Calculated properties

Calculations on Ta9Re2Si16 (P1) (dopants far apart) with vdW-DF2 (remark: doubtful: it includes the strain energy of another functional's geometry) yield an E_int of the pair (< 0 for attraction) of -0.286 eV.

Calculations on the (11-20) surface plane of YInSe3 (R3c) (film 14.1 angstroms in thickness) with r2SCAN (remark: doubtful: it includes the strain energy of another functional's geometry) yield a surface energy σ of 0.53 J/m².

Calculations on Mg_Ge^0 (site 1 of 3) in Sr2MgPd3Ge4 (P-4m2) (supercell size: 30 atoms) with r2SCAN yield a mean outward relaxation of the nearest neighbours around the defect of 0.088 Å and a maximum displacement of a host atom from its unrelaxed position of 0.090 Å.

With HSE12, we obtain for the (100) surface plane of In4AlN5 (I-4m2) (film 5.1 angstroms in thickness) (remark: doubtful: the cells may differ in a second way, such as a distortion that only some of them made, so their differences needn't come from the stated change) an IP of 5.76 eV.

Calculations on KNaZnCdBiSb (Cm) with PET-OMat-S (machine-learned potential) yield a cell volume per atom of 31.1 Å³ per atom.

Calculations on the (110) surface plane of TaAuAg (P4/nmm) (film 4.0 angstroms in thickness) with HSE06 yield a work function Φ of 4.25 eV.

Calculations on V_Si^0 in Y3AuAl3Si2 (P31m) (27-atom cell, chemical potentials of the pure elements) with r2SCAN yield an E_form of 1.91 eV.

Calculations on PdAuSn (I4mm) with HSE06 yield a density of states within about 0.4 eV of the Fermi energy of 0.298 states/eV per atom.